When the (0 1 0) facet of Y₂Al in No. 62 (thickness t = 10.1 Å) is calculated with r²SCAN, the average DOS within approximately ±0.2 eV of the Fermi level is 0.997 states/eV per atom.
When a (110) film of PtAg (about 8 Å thick ({100} on the underlying cubic axes)) is calculated with PBEsol, the average DOS within approximately ±0.2 eV of the Fermi level is 0.746 states/eV per atom.
We ran r²SCAN on the (001) surface of rock-salt YSe in Fm-3m (5.7 Å film) and found that its average DOS within approximately ±0.2 eV of the Fermi level is 0.385 states/eV per atom.
We ran LDA (VWN) on the (010) surface of TaWMo2 in Immm (9.0 Å film) and found that its average DOS within approximately ±0.2 eV of the Fermi level is 0.729 states/eV per atom.